Simulation summary

rev-vdW-DF2 run on BHOC(CF3)(CHC(CF3)(O)) adsorbed on Rh(100) (remark: some starts fell apart, so it may be short-lived) finished: shortest B-Rh distance (adsorbate B, surface Rh) = 2.18 Å, shortest H-Rh distance (adsorbate H, surface Rh) = 1.81 Å, shortest C-Rh distance (adsorbate C, surface Rh) = 2.14 Å, shortest O-Rh distance (adsorbate O, surface Rh) = 2.12 Å, intra-adsorbate B–H bond length = 1.53 Å, intra-adsorbate B–O bond length = 1.40 Å